Simulation summary

Compound; Symmetry; Case; Functional; Remark; Result
tetragonal YbCo2; I41/amd, tetragonal; -; HSE06 hybrid DFT; -; "density of states within about 0.4 eV of the Fermi level 0.476 states/eV per atom; spin polarisation near the Fermi level -60.15 %; largest spin moment on one atom 1.792 μB"
Mg6NiPtPd4; I4/mmm; -; BEEF-vdW; -; "density of states within about 0.4 eV of the Fermi level 0.361 states/eV per atom; shear modulus (Hill average) 25.73 GPa; Young's modulus (Hill average) 70.55 GPa; Poisson's ratio (Hill average) 0.371; longitudinal speed of sound in a polycrystal 4.209 km/s; transverse speed of sound in a polycrystal 1.907 km/s"
monoclinic La2LuY3Bi6; C2/m, monoclinic; -; WC; -; density of states within about 0.4 eV of the Fermi level 0.185 states/eV per atom
tetragonal Sc2AsN; P4/mmm, tetragonal; -; revTPSS; -; density of states within about 0.4 eV of the Fermi level 0.095 states/eV per atom
Ta3AlC2 MAX phase; -; +1% [0001] uniaxial strain; DFT-LDA; -; density of states within about 0.4 eV of the Fermi level 0.190 states/eV per atom
monoclinic V2Ru; C2/m, monoclinic; -; AM05; -; density of states within about 0.4 eV of the Fermi level 0.793 states/eV per atom
tetragonal TaCo2Ru; P4/mmm, tetragonal; -; r2SCAN+rVV10; -; density of states within about 0.4 eV of the Fermi level 0.926 states/eV per atom
orthorhombic SrLaCu4Si4; Cmmm, orthorhombic; -; TPSS; -; density of states within about 0.4 eV of the Fermi level 0.324 states/eV per atom
rhombohedral Sn4P5N3; R3, rhombohedral; -; HLE17; -; density of states within about 0.4 eV of the Fermi level 0.225 states/eV per atom
LuWO4; P2/c; at 5 GPa; HSE06 hybrid DFT; doubtful: the run may have ended in a false, metastable or unconverged electronic or spin state; density of states within about 0.4 eV of the Fermi level 0.219 states/eV per atom
triclinic YCuTe2O8; P-1, triclinic; -; SOGGA; -; density of states within about 0.4 eV of the Fermi level 0.236 states/eV per atom
tetragonal Cd3HgTl4Cl4; I-42m, tetragonal; (001) in-plane biaxial strain of +2.4%; r2SCAN-L; doubtful; density of states within about 0.4 eV of the Fermi level 0.093 states/eV per atom
hexagonal Nb2TiAlC2; P63mc, hexagonal; -; r2SCAN meta-GGA; -; density of states within about 0.4 eV of the Fermi level 0.308 states/eV per atom
orthorhombic MgZnZr2Rh2; Imma, orthorhombic; -; r2SCAN meta-GGA; -; "density of states within about 0.4 eV of the Fermi level 0.593 states/eV per atom; highest zone-centre vibration of the computed cell 325.6 cm⁻¹; energy of mixing from MgZrRh and ZnZrRh in the P4/nmm structure 5.252 meV/atom"
trigonal Pt4S3Se5; P3m1, trigonal; -; LDA (VWN); -; density of states within about 0.4 eV of the Fermi level 0.215 states/eV per atom
Zr3TiNb2N6; C2/m; -; optB86b-vdW; -; density of states within about 0.4 eV of the Fermi level 0.422 states/eV per atom
W2GeSi3; P4/nmm; -; HISS; -; density of states within about 0.4 eV of the Fermi level 0.074 states/eV per atom
tetragonal In2AsN; P4/mmm, tetragonal; -; LAK; -; density of states within about 0.4 eV of the Fermi level 0.437 states/eV per atom
orthorhombic WSi5C6; C222, orthorhombic; -; BLYP; -; density of states within about 0.4 eV of the Fermi level 0.393 states/eV per atom
Ta3W6NbNi2; Immm; on the lattice of Ta3W6NbMo2; DFT (PBEsol); -; density of states within about 0.4 eV of the Fermi level 0.869 states/eV per atom
cubic PdAlSn; F-43m, cubic; -; DFT-LDA; -; density of states within about 0.4 eV of the Fermi level 0.324 states/eV per atom
MnIr3Al2; P-3m1; -; HSE06 hybrid DFT; -; "density of states within about 0.4 eV of the Fermi level 0.194 states/eV per atom; spin polarisation near the Fermi level 39.37 %; largest spin moment on one atom 4.147 μB"
tetragonal RhCo2Al3; P4/mmm, tetragonal; -; AM05; -; "density of states within about 0.4 eV of the Fermi level 0.434 states/eV per atom; largest spin moment on one atom 0.000 μB"
CaCdCu4O6; Pmm2; -; HSE06 hybrid DFT; -; "density of states within about 0.4 eV of the Fermi level 0.202 states/eV per atom; shear modulus (Hill average) 33.62 GPa; Young's modulus (Hill average) 88.55 GPa; highest zone-centre vibration of the computed cell 607.1 cm⁻¹; energy of mixing from CaCu2O3 and CdCu2O3 in the Pmmn structure 1.422 meV/atom; Poisson's ratio (Hill average) 0.317"
trigonal BaAlAs2O8; P-3m1, trigonal; at the lattice parameters of BaAlP2O8; r2SCAN meta-GGA; -; density of states within about 0.4 eV of the Fermi level 0.519 states/eV per atom
tetragonal MgNiSc2; P4/mmm, tetragonal; -; r2SCAN meta-GGA; -; density of states within about 0.4 eV of the Fermi level 0.727 states/eV per atom
trigonal TiSi4TaC6; P3m1, trigonal; +2.4% equibiaxial strain in (10-10), other strain components zero; HSE06 hybrid DFT; doubtful: the average over energy may be far from the value at the Fermi level itself, and can even change the other way; density of states within about 0.4 eV of the Fermi level 0.148 states/eV per atom
tetragonal TaNbPt4Al6; I4/mmm, tetragonal; -; optPBE-vdW; -; density of states within about 0.4 eV of the Fermi level 0.343 states/eV per atom
tetragonal CdCrSn; P4/nmm, tetragonal; -; rVV10; -; "density of states within about 0.4 eV of the Fermi level 0.671 states/eV per atom; highest zone-centre vibration of the computed cell 219.2 cm⁻¹; largest spin moment on one atom 3.187 μB"
Hf3TiSe5Te3; P3m1; at 8 GPa; r2SCAN+rVV10; -; density of states within about 0.4 eV of the Fermi level 0.276 states/eV per atom
Ru4Ni2Al3Ga3; I4/mmm; -; vdW-DF; -; density of states within about 0.4 eV of the Fermi level 0.564 states/eV per atom
orthorhombic Nb6MoW2Pt3; Immm, orthorhombic; -; SG4; doubtful: the cells may differ in a second way, such as a distortion that only some of them made, so their differences needn't come from the stated change; density of states within about 0.4 eV of the Fermi level 1.000 states/eV per atom